Simulation summary

1. A-La2O3, Ni substitutional on La, total magnetization (μB): 4 for q = +1, 3 for q = 0: DD-r²SCAN (remark: the same atoms are lower as another defect; the host also self-traps holes; from an extrapolated curve; such barriers missed their lab check, and real ones can be far lower) classical barrier for hole capture at charge state 0 (configuration-coordinate diagram) 0.01 eV
2. CaF2 [Fm-3m], La on Ca's site, net spin 1 μB at charge 0 and 0 μB at charge -1, in a metastable form at charge 0: HSE06 (remark: such barriers missed their lab check, and real ones can be far lower) classical barrier to electron trapping by the defect in charge state 0, from configuration-coordinate curves 0.02 eV, electron capture barrier from Marcus theory (initial charge state 0) 0.02 eV
3. beta-Ga2O3 [No. 12], Hf substitutional on Ga neighboring the O vacancy, CN(Ga site) = 6 O at 2.00 Å on average, CN(O site) = 3 Ga at 1.87 Å on average, total moment 1 μ_B in the +2 charge state and 0 μ_B in the +1 charge state, using the metastable structure of the +2 charge state: HISS (remark: one charge is never the lowest (negative U); the pair isn't bound at some charges; such barriers missed their lab check, and real ones can be far lower) classical barrier to electron trapping by the defect in charge state +2, from configuration-coordinate curves 0.42 eV, electron capture barrier from Marcus theory (initial charge state +2) 0.43 eV
4. monoclinic ZrO2 [No. 14], Ag substitutional on Zr, total magnetization (μB): 1 for q = 0, 0 for q = -1: HSE06 (remark: one charge is never the lowest (negative U); the same atoms are lower as another defect; from an extrapolated curve; such barriers missed their lab check, and real ones can be far lower) classical barrier to electron trapping by the defect in charge state 0, from configuration-coordinate curves 1.56 eV, electron capture barrier from Marcus theory (initial charge state 0) 1.47 eV
5. α-Al2O3, Hf substitutional on Al neighboring the H interstitial, total magnetic moment 0 μB for q = +2 and 1 μB for q = +1, metastable configuration at q = +2: HSE06 (remark: one charge is never the lowest (negative U); the pair isn't bound at some charges; one vibration describes it poorly; such barriers missed their lab check, and real ones can be far lower) classical barrier for hole capture at charge state +1 (configuration-coordinate diagram) 0.05 eV
6. cubic In2O3, Se substitutional on O, total magnetization (μB): 0 for q = +4, 1 for q = +3: HSE06 (remark: it has rearranged away from the named sites; one charge is never the lowest (negative U); the host also self-traps holes; such barriers missed their lab check, and real ones can be far lower) classical barrier for hole capture at charge state +3 (configuration-coordinate diagram) 0.00 eV
7. 4H-SiC, P substitutional on C neighboring the C vacancy, at the h site of C and the k site of C, spin moment 0 μB in charge state +1 and 1 μB in charge state 0: DD-r²SCAN (remark: one charge is never the lowest (negative U); from an extrapolated curve; such barriers missed their lab check, and real ones can be far lower) classical barrier to electron trapping by the defect in charge state +1, from configuration-coordinate curves 0.21 eV
8. Si, substitutional As dopant neighboring a substitutional As dopant, total magnetization (μB): 1 for q = +1, 0 for q = 0: HISS (remark: it has rearranged away from the named sites; the pair isn't bound at some charges; one vibration describes it poorly; such barriers missed their lab check, and real ones can be far lower) classical barrier for hole capture at charge state 0 (configuration-coordinate diagram) 0.07 eV